Simulation summary

With HSE, we obtain for Si self-diffusion along the Σ5 (310)[001] symmetric tilt grain boundary in diamond-cubic Si (with charge 0) (remark: not checked against measurements; not relaxed in its magnetic state) a V_Si formation energy of 2.39 eV.